Calculated properties

Compound, Space group, System, Functional, Remark, Result
LiLa2CuO2Se2, "P-4m2, tetragonal", -, r2SCAN, -, lowest Γ-point phonon frequency excluding acoustic modes (imaginary reported as negative) 65.36 cm-1; one-third of the trace of the high-frequency dielectric tensor 6.177; directionally averaged long-wavelength refractive index 2.485; birefringence (n_e − n_o) -0.122
InGa2P3, I-4m2, "+2.4% biaxial strain in the (001) plane, other dimensions held", PBEsol, -, lowest Γ-point phonon frequency excluding acoustic modes (imaginary reported as negative) 74.97 cm-1
SrWF6, "P312, trigonal", -, r2SCAN, doubtful, lowest Γ-point phonon frequency excluding acoustic modes (imaginary reported as negative) 43.11 cm-1
Ba2Mg2SeS3, "Pmm2, orthorhombic", +2% strain applied along the [001] axis, PBEsol, -, lowest Γ-point phonon frequency excluding acoustic modes (imaginary reported as negative) 46.85 cm-1; one-third of the trace of the high-frequency dielectric tensor 5.366; directionally averaged long-wavelength refractive index 2.317